First-principles data

According to RPBE ΔSCF on r2SCAN+rVV10 geometries, a surface Ni atom (bonded to 9 Ni, and to Cl and Mo of the adsorbate; 0.1 Å above the adsorbate-free surface's top heavy atom; one of 2 alike) beside the adsorbed product of the step MoCl5 → MoCl4* + Cl* on bare Ni(111) (coverage 1.20 per nm²) (remark: its lab check passed, but had no case like this; its calibration, in a metal, may not carry over; the product may have lower forms; about the mean of a spin-split line) has a BE(Ni 2p3/2) relative to the Fermi edge with single-line experimental calibration of 851.95 eV.